DFT results

crystal	space group	system	method	me* [mₑ]
Co2HfNiO6	No. 146	+2.4% biaxial strain in the (0001) plane, other dimensions held	HSE06 hybrid DFT	1.44
Cl4HK5	No. 166	-	r2SCAN meta-GGA	0.47